surface decomposition of Al(CH3)ClI* to Al(CH3)Cl* + I* on the Al termination of Al3Ti(110) by RPBE//rev-vdW-DF2 (remark: this method puts whole depositions too far uphill) → energy change of the surface reaction, each species adsorbed on its own -0.03 eV
gas-phase dissociative ionization e⁻ + Rh(iPr-amd) → Rh + iPr-amd⁺ (rearranged) + 2 e⁻, iPr-amd: N,N'-diisopropylacetamidinato by ωB97M-V//ωB97X-D3(BJ) (remark: not checked against measurements; a ground state's spin is unsure; spin-contaminated; an atom's spin-orbit lowering may be too small) → Eth (thermochemical, 0 K) 8.66 eV
MoSi2 (I4/mmm), free-standing 0.78 nm thick (001) film, 6 atomic layers, both faces Si-terminated and cut 1.29 Å above the next Mo layer, with 9.7 N atoms/nm² adsorbed in an ordered layer on the top face, 300 K, current along [110] by RPBE on rescaled r²SCAN geometries (remark: not checked against measurements) → G_ball/W 6.14 G₀/nm, area-specific ballistic conductance G_bal/A 0.603 ×10¹⁵ S/m², ballistic conductance per unit area relative to bulk 5.21, conductivity normalised by its bulk value at the same constant τ 3.43
low-density non-crystalline InGaZnO4 (mass density 5.53 g/cm³), Ga atom (bonded to 4 O; 2.87 Å from the defect) at interstitial H (charge -1; as a hydroxyl; nearest metals Zn at 2.5 Å, Zn at 2.5 Å, In at 2.6 Å, Ga at 2.7 Å and Ga at 2.9 Å) by DFT (r2SCAN) (remark: not checked against measurements; a learned potential made the glass; metals trap two of the electrons, and in HSE06 such forms are almost never as stable as charge +1; without the cell's charged background, about 0.2 eV higher per unit of positive charge; with the core hole its sign may differ) → Ga 1s BE shift (initial state only) vs. mean Ga BE of the defect-free film 0.17 eV, defect-induced initial-state shift in the Ga 1s binding energy of the same atom 0.13 eV
the reaction SiI2* → SiI* + I* on Si-terminated C49-TiSi2(021) (axes a < c < b) by rev-vdW-DF2 (remark: this method missed its lab check; the saddle has no imaginary mode on a rigid slab) → transition-state level on the energy profile, with the gas-phase reactant as zero -2.36 eV
amorphous indium gallium oxide (In:Ga = 3:1) with self-trapped holes forming a peroxide defect of charge +2, on atoms within a few Å of an O site at the VBM, initially bonded to Ga (1.82 Å), In (2.06 Å) and In (2.10 Å) by HSE06 (relaxed in HSE06) (remark: a learned potential made the glass; not checked against measurements, and a related check on crystals missed; one site in one model) → Ec − ε(+2/0) 1.04 eV, ε(+2/0) − Ev 1.35 eV
zinc-blende SiGe, Cu_Si, an ordered alloy, charge -2, spin 1/2, about Cs symmetry, nucleus: Si with 4 Ge at 2.40 to 2.41 Å, 6.12 Å from the atom with the most spin, mean of 2 alike by r²SCAN on HSE06 geometries → Voronoi spin population of the atom 0.013 electrons
a-Si3N4 with 4.3 NH2/nm² and 4.3 NH/nm², reaction N-H* + HfCp(NMe2)3 → N-Hf(C5H5)(NMe2)2* + HNMe2 (HfCp(NMe2)3 = (cyclopentadienyl)tris(dimethylamido)hafnium) at a full inhibitor layer of 1,2,4-triazole (bound by triazole + NH2* → C2H2N3* + NH3; 3.4 per nm²), supercell area of 1.16 nm² by optB88-vdW//r²SCAN+rVV10 (remark: not checked against measurements; an unconfirmed saddle; its edge-sharing tetrahedra may be unusually reactive; one patch of a glass that a learned potential made; the slab has a lower form) → saddle-point energy relative to the isolated reactants -0.41 eV, reaction barrier from the adsorbed state 0.65 eV, ETS(inhibited) − ETS(uninhibited), each at its best site 0.20 eV
gas-phase ion-pair formation e⁻ + Ge(OH)(dmamp) → Ge(OH)⁻ + dmamp⁺ (rearranged) + e⁻, dmamp: 1-dimethylamino-2-methyl-2-propoxo by B2GP-PLYP-D3(BJ)//ωB97X-D3(BJ) (remark: not checked against measurements) → Eth (thermochemical, 0 K) 8.69 eV
CH3CH(CH)OH/Rh(111) adsorption system by optB88-vdW//rev-vdW-DF2 (remark: the same calculation in rev-vdW-DF2 missed its lab check; some starts fell apart, so it may be short-lived) → formation energy relative to CH4(g), H2O(g) and H2(g) 2.13 eV
unimolecular gas-phase decomposition of CoI(CO) to CoI + CO by CCSD(T)//ωB97X-D3(BJ) (remark: not checked against measurements) → bond strength (BDE, 0 K) 1.88 eV
otherwise clean Si(001)-2×1, reaction Cl* + H* → HCl(g) (recombinative desorption) at the two atoms of one dimer (Si-Cl and Sn-H), 2.36 nm² cell by rev-vdW-DF2//r²SCAN+rVV10 (remark: r2SCAN+rVV10 missed its lab check on barriers) → ΔE‡ 1.61 eV, Ea,rev (from adsorbed products) 0.14 eV, energetic span of the reaction path, desorption included (largest rise from any state to a later one) 1.79 eV
monoclinic hafnium dioxide (P21/c), P_O, mean over crystal directions, 1×10²⁰ cm⁻³ defects of net charge +5, phosphorus displaced on relaxation to a quasi-interstitial position by the empty threefold oxygen site, scattering by free electrons and holes omitted by PBEsol (partly with r²SCAN force constants) + T-matrix and Boltzmann transport (remark: the same calculation in r2SCAN missed its lab check on dopants that give free carriers; the defect's scattering is probably a little low; the host's anharmonic force constants fit less well than usual) → lattice thermal conductivity at 300 K with a boundary scattering length of 20 nm 3.95 W/(m K), lattice thermal conductivity at 300 K with a boundary scattering length of 100 nm 5.59 W/(m K), lattice thermal conductivity at 300 K with a boundary scattering length of 1000 nm 7.61 W/(m K)
bixbyite In2O3 (Ia-3), Ta on In's site, C2-symmetric In site, charge +2 by hybrid DFT (HSE06) → on-site force constant of Ta along the softest direction 29.7 eV/Å², middle eigenvalue of the on-site force-constant matrix of Ta 32.2 eV/Å², on-site force constant of Ta along the stiffest direction 33.8 eV/Å²
platinum (Fm-3m), free-standing 1.8 nm thick (110) film, at 300 K, for charge transport in the [001] direction in a slab of 13 atomic planes by PBEsol + non-self-consistent spin-orbit coupling (remark: not checked against measurements) → ballistic-limit G/W (chemical potential shift Δμ = -0.2 eV) 23.2 G₀/nm, ballistic-limit G/W (chemical potential shift Δμ = -0.1 eV) 23.0 G₀/nm, ballistic-limit G/W (chemical potential shift Δμ = +0.1 eV) 22.9 G₀/nm, ballistic-limit G/W (chemical potential shift Δμ = +0.2 eV) 22.2 G₀/nm
gas-phase reaction SiMe3(NHSiMe3) + NH3 → SiMe2(NH2)(NHSiMe3) + CH4 by PBE0-D3(BJ) → size of the imaginary frequency along the reaction coordinate at the transition state 752 cm-1, length of the N-H bond being cleaved at the first-order saddle point 1.115 angstrom, length of the Si-C bond being cleaved at the first-order saddle point 2.476 angstrom, r‡(C···H), forming 1.647 angstrom, r‡(Si···N), forming 1.900 angstrom
cluster of 4 Cu atoms on Cu(100), most favorable adsorption geometry found, cluster unreacted with the surface by r²SCAN+rVV10 (remark: this method missed its lab check; a larger cell may hold a lower, longer shape) → energy gain per atom on clustering of isolated adatoms (positive if clustering is favorable) 0.34 eV, detachment energy of one atom to an isolated adatom 0.54 eV, formation energy per atom relative to the bulk metal 0.39 eV, cluster binding energy per atom with respect to atoms in vacuum (> 0 if bound) 3.75 eV, E_frag (2 + 2 atoms, fragments adsorbed) 0.61 eV
Ru(0001) (clean surface), HfCl4 adsorbed on a full inhibitor layer of trimethoxy(propyl)silane (bound by Si(nPr)(OMe)3 → SiC6H15O3* + ½ H2; 1.9 per nm²), supercell area of 1.57 nm² by transition-state theory on optB88-vdW//r²SCAN+rVV10 (remark: not checked against measurements; with estimated vibrations) → Arrhenius activation energy for molecular desorption (250 °C) 0.93 eV, 150 °C rate constant for desorption as the intact molecule, as log10(k/s⁻¹) 5.9, 250 °C rate constant for desorption as the intact molecule, as log10(k/s⁻¹) 8.0, 350 °C rate constant for desorption as the intact molecule, as log10(k/s⁻¹) 9.4
8-cation-layer unsupported (100) slab of anatase TiO2 (space group I41/amd), 2×1 surface unit cell, area 72 Å², H2O adsorbed on both sides, 10 on each by LDA on r²SCAN+rVV10 geometries (remark: not checked against measurements; some molecules are loosely bound and turn easily; sensitive to the arrangement of H) → absolute difference in E_vac between the top and bottom surfaces 0.00 eV
electron-induced heterolytic dissociation PH2(CF3) → PH2⁻ + CF3⁺ in the gas phase by r²SCAN-D4//ωB97X-D3(BJ) (remark: not checked against measurements) → Eth (thermochemical, 0 K) 10.81 eV
5-layer stack of WS2 in AbA CaC AbA BaB AbA stacking, registry given bottom first, anions in caps by HSE06 on r²SCAN+rVV10 geometries (remark: not checked against measurements) → theoretical Eg 1.69 eV
diamond cubic silicon, nearest-neighbor C_Si–Pt_Si pair, charge -1, spin 1/2, about Cs symmetry, nucleus: Si with 4 Si at 2.35 to 2.37 Å, 5.96 Å from the atom with the most spin, mean of 2 alike by r²SCAN on HSE06 geometries → Voronoi spin population of the atom 0.020 electrons
2H-MoTe2 (P63/mmc), Si on Mo's site by DD-RSH-CAM (remark: a charge may not be stable) → ε(-1/-2) − Ev 1.06 eV, Ec − ε(-1/-2) 0.08 eV
cation–anion co-doped tetragonal HfO2 (P42/nmc) with Sc on 6.25% of cation sites and F on 3.12% of anion sites, fully relaxed, single Hf30Sc2O62F2 SQS by DFT (LDA) (remark: not checked against measurements) → minimum pseudocubic lattice parameter 5.008 angstrom, median of the three pseudocubic lattice parameters 5.009 angstrom, longest pseudocubic lattice parameter 5.107 angstrom